Calculated properties

We ran hybrid DFT (HSE06) on a neutral C-on-Ge antisite defect (site 3 of 3) in Si6CGe5 (P1, triclinic) (36-atom supercell) and found that its calculated width of the largest electronic gap close to E_F is 0.925 eV and its calculated HOMO-LUMO gap is 0.925 eV.
We ran hybrid DFT (HSE06) on an AlSb(100) slab (P42/mnm, tetragonal) (film thickness 7.5 Å) and found that its calculated band-gap energy is 0.5 eV. Experiment gives bulk AlSb (phase not stated) a band gap of 1.6 eV (indirect, conduction minimum at X).
When a vanadium atom occupying a Ti lattice site in Ti2In (I4/mmm, tetragonal) (1 out of 18) is calculated with DFT (PBEsol), the lattice parameter a is 3.310 Å, the c lattice constant is 9.732 Å, the mean dopant–neighbour distance over the 14 closest atoms is 3.019 Å and the volume change per atom is -0.780 %.
We ran OFR2 on Zr3CoGe2 (Pnma) (remark: doubtful: it includes the strain energy of another functional's geometry) and found that its ΔE_f is -0.7 eV/atom.
When a neutral Cu vacancy in Cu4Hf3Sn4 (I-42m, tetragonal) (33 atoms per supercell, pure elements as reference) is calculated with DFT (r2SCAN), the E_f is 1.3 eV.
When Ti3Rh2Pt2 (C2/m, monoclinic) is calculated with DFT (PBEsol), the density of states N(E) averaged over approximately E_F ± 0.2 eV is 0.806 states/eV per atom, the arithmetic mean of the Voigt and Reuss shear moduli is 73.30 GPa, the Young's modulus E in the Hill approximation is 197.6 GPa, the Poisson's ratio (Hill) is 0.348, the longitudinal wave velocity of the polycrystalline aggregate is 5.142 km/s and the isotropic aggregate V_S is 2.482 km/s.
When the (100) surface of PbSn4SeTe4 (I4/mmm) (8.8 Å film) is calculated with DFT (PBEsol), the ionization energy is 4.4 eV.
When a sheet of PdSnSe4 (P2/m) (2 layers) is calculated with DFT (LDA), the electron affinity is 5.3 eV.
We ran DFT (PBEsol) on a neutral Pd-on-Fe antisite in a sheet of FePd2O6 (36-atom cell, from the pure elements) (remark: doubtful) and found that its E_f is 2.2 eV.
When ZnCd4S2Te3 (Cm) is calculated with PET-OMat-S (machine-learned potential), the arithmetic mean of the Voigt and Reuss shear moduli is 16.44 GPa, the Young's modulus E in the Hill approximation is 43.44 GPa, the Γ-point frequency of the computational cell's topmost phonon branch is 266.1 cm^-1, the Poisson's ratio (Hill) is 0.321, the longitudinal wave velocity of the polycrystalline aggregate is 3.449 km/s and the isotropic aggregate V_S is 1.769 km/s.
We ran r2SCAN0 on an Ag atom occupying a Cu lattice site in Ca3Mg2Cu2As4 (P-3m1, trigonal) (1 out of 6) and found that its calculated width of the largest electronic gap close to E_F is 1.769 eV and its calculated HOMO-LUMO gap is 1.769 eV.
When K2MnH6 (Fm-3m, cubic) is calculated with SevenNet-0 (machine-learned potential), the compression modulus is 18 GPa.
When a N atom occupying an O lattice site (1-fold site) in PbVO3 (P4mm, tetragonal) (dopant: N, 4.17%) is calculated with DFT (r2SCAN), the density of states N(E) averaged over approximately E_F ± 0.4 eV is 0.101 states/eV per atom, the spin polarization near E_F is 85.89 %, the total spin magnetic moment of the cell is 7 μ_B and the largest single-site spin moment (m_max) is 1.004 μ_B.
When Nb2BAs (P63/mmc, hexagonal) is calculated with DFT (PBEsol), the ΔE_f is -0.8 eV/atom.
We ran DFT (r2SCAN) on a Ni8Sb(110) slab (I4/mmm, tetragonal) (film thickness 10.6 Å) (remark: doubtful: it includes the strain energy of another functional's geometry) and found that its surface energy per unit area is 2.6 J/m^2.
When the (001) surface of ScSeS (C2/m) (15.1 Å film) is calculated with hybrid DFT (HSE06), the mean nearest-neighbour (NN) spacing is 2.460 Å, the geometric slab thickness excluding atomic radii is 13.18 Å and the min. internuclear distance is 2.355 Å.
We ran OFR2 on a neutral Rh vacancy (site 3 of 3) in V3Rh5 (Amm2) (32-atom cell, Rh-rich) (remark: doubtful: it includes the strain energy of another functional's geometry) and found that its E_f is 2.9 eV.
We ran DFT (PBEsol) on a Ba2MgF6(10-10) slab (P-3m1, trigonal) (film thickness 5.0 Å) and found that its electron affinity is 0.7 eV.
When Zn substituting for In (site 1 of 8) in In8P2As3Sb3 (Cm) (1 in 24) is calculated with DFT (r2SCAN) (remark: doubtful), the total spin magnetic moment of the cell is 0.373 μ_B and the largest single-site spin moment (m_max) is 0.050 μ_B.
When trirutile ZnTa2O6 is calculated with HISS, the calculated width of the largest electronic gap close to E_F is 5.285 eV and the calculated HOMO-LUMO gap is 5.285 eV. As measured, ZnTa2O6 (Pbcn) has a band gap of 4.36 eV.
We ran DFT (LDA) on a Cd atom occupying an Al lattice site (site 2 of 2) in Sc2GaAl2N5 (R3m, rhombohedral) (1 out of 8) (remark: doubtful: it includes the strain energy of another functional's geometry) and found that its substitution energy is 6.2 eV.
When a Cd atom occupying an Al lattice site in a sheet of MgAl2Se4 (1 out of 8) is calculated with DFT (PBEsol) (remark: doubtful), the electron work function is 5.8 eV.
We ran DFT (r2SCAN) on Rh substituting for Mg in MgC2 (P42/mnm) (1 in 16) and found that its total spin magnetic moment of the cell is 1 μ_B and its largest single-site spin moment (m_max) is 0.644 μ_B.
We ran rVV10 on a neutral S self-interstitial in Sb6S2Te7 (P-1, triclinic) (30 atoms per supercell, pure elements as reference) and found that its E_f is 0.7 eV.